formula & symmetry & functional & result \\
\hline
stannite-type Cu$_{2}$CdSiTe$_{4}$ & - & DFT (r2SCAN) & B$_{0}$ 54 GPa \\
rhombohedral Fe$_{3}$Co$_{2}$ & #166 & DFT (r2SCAN) & mean atomic volume 11 Å³/atom \\